r²SCAN+rVV10 run on Nb2Co3Sn (P6_3/mmc), (10-10) slab, slab thickness = 4.3 Å (remark: doubtful) finished: spin polarisation near the Fermi level = -32.91 %
DFT-r2SCAN run on YPd2Si (P6_3/mmc), (10-10) slab, slab thickness = 7.3 Å finished: mean distance to the nearest neighbour = 2.573 Å, distance between the film's outermost nuclei = 5.963 Å, shortest distance between two atoms = 2.468 Å
DFT-HSE06 run on BaBe2ZnB2O6F2 (P-3) finished: energy of formation = -2.83 eV per atom
r²SCAN+D3(BJ)-ATM run on Sn3Se4 (C2/m), (1 1 0) slab, slab thickness = 11.5 Å finished: surface energy = 0.32 J/m²